wolframite-type nickel molybdate | HSE06 hybrid DFT | lattice constant a: 4.606 Å | lattice constant b: 5.687 Å | lattice constant c: 4.856 Å | density: 5.709 g/cm³ | mean distance to the nearest neighbour: 1.850 Å | β of the conventional cell: 90.71 °
monoclinic Au2CuSn4 (space group No. 12) | r2SCAN meta-GGA | lattice constant a: 12.77 Å | lattice constant b: 4.186 Å | lattice constant c: 7.080 Å | density: 9.817 g/cm³ | mean distance to the nearest neighbour: 2.700 Å | β of the conventional cell: 123.6 °